Simulation summary

* bare Cu(111) versus amorphous SiO2 with 4.1 OH per nm², initial uptake of HfCl4 after the inhibitor 1,2,4-triazole (100 Pa; a layer with a one-molecule gap in each cell wherever it stays), precursor at 10 Pa: transition-state theory on rev-vdW-DF2//r2SCAN+rVV10 (no better than guessing on published processes) (remark: this method missed its lab check on sticking probabilities; first steps on ideal surfaces, not a film's selectivity; one patch of a glass that a learned potential made; the slab has a lower form; this approach missed its lab check on selectivity; uptake on Cu(111) may be too high) log10[uptake rate on Cu(111) / uptake rate on SiO₂] at 150 °C -0.6